CoAu<sub>2</sub>F<sub>8</sub> (P2<sub>1</sub>/c, monoclinic) by r2SCAN+U → mean atomic volume 14.0 A^3/atom
NaAgZn<sub>2</sub>F<sub>6</sub> (C2/c, monoclinic) by hybrid DFT (HSE06) → theoretical bandgap energy 4.26 eV
Ba<sub>3</sub>Bi(BO<sub>3</sub>)<sub>3</sub> (R-3, rhombohedral) by DFT (r2SCAN) → in-plane (ab) electron effective mass 3.0 mₑ, conduction-band effective mass along c 2.0 mₑ
double perovskite Ca<sub>2</sub>LuNbO<sub>6</sub> by r2SCAN shifted to the HSE06 gap → absorption threshold for vertical transitions at α = 1 μm⁻¹ 5.12 eV, theoretical offset of the absorption onset above the band gap 0.11 eV, absorption threshold for vertical transitions at α = 10 μm⁻¹ 5.24 eV, linear absorption coefficient (direct transitions, 589 nm) 0.00 per μm, maximum theoretical PV efficiency for a 0.5-micrometer-thick absorber (direct absorption only) 0.0 %
Ti<sub>4</sub>GaSiN<sub>2</sub> (P-6m2, hexagonal) by DFT (r2SCAN) → elastic constant C<sub>11</sub> 313 GPa, elastic constant C<sub>12</sub> 92.0 GPa, elastic constant C<sub>13</sub> 124 GPa, elastic constant C<sub>33</sub> 328 GPa, elastic constant C<sub>44</sub> 144 GPa
BaMgRuIn2 (P4/mmm) by DFT (r2SCAN) → reflectance (λ = 450 nm) 43 %, reflectance (λ = 550 nm) 43 %, reflectance (λ = 633 nm) 44 %, reflectance (λ = 650 nm) 43 %
Ti6Rh5Ge (Immm) by DFT (r2SCAN) → plasma frequency 3.02 eV, Fermi-surface rms average of v<sub>F</sub> 2.71 ×10⁵ m/s, λ × ρ<sub>0</sub> 16.6 ×10⁻¹⁶ Ω m², smallest intraband plasma frequency 2.35 eV, ω<sub>p</sub>,max 3.85 eV, resistivity–mean free path product along the best axis 11.6 ×10⁻¹⁶ Ω m²
TaCo<sub>5</sub> (Cmmm, orthorhombic) by DFT (r2SCAN) → spectral position of the reflectivity minimum 620 nm, dip reflectivity R<sub>dip</sub> 59 %